First-principles data

fcc Ir symmetric tilt Σ5 (210)/[001] GB with Cu solute (substituting for Ir 1.9 Å from the boundary plane, one solute atom per 0.83 nm²) was studied in DFT-r2SCAN (remark: this method missed its lab check), where its energy of the segregated solute minus that of the solute on a substitutional site in bulk Ir equals 0.01 eV.